According to RPBE ΔSCF on r2SCAN+rVV10 geometries, a surface Ti atom (bonded to 7 Si, and to N of the adsorbate; level with the adsorbate-free surface's top heavy atom) beside intact adsorbed aniline on clean (001) face of TiSi2 in the C54 structure (at a coverage of 0.64/nm²) (remark: its lab check passed, but had no case like this; the thin slab distorts; the surface is metastable, as it has a lower form; its calibration, in a metal, may not carry over; a bond of the surface opens) has an E_B(Ti 2p3/2) (E_F = 0, calibrated to one experimental line) of 453.91 eV.

At the PBEsol ΔSCF on r2SCAN+rVV10 geometries level, a surface Ti atom (bonded to 5 N, and to Cl of the adsorbate; level with the adsorbate-free surface's top heavy atom) beside the adsorbed product of the step SiMe3Cl → SiMe3* + Cl* on pristine TiN(100) (at a coverage of 0.86/nm²) (remark: its lab check passed, but had no case like this; its calibration, in a metal, may not carry over; the product may have lower forms) shows an E_B(Ti 2p3/2) (E_F = 0, calibrated to one experimental line) of 455.10 eV.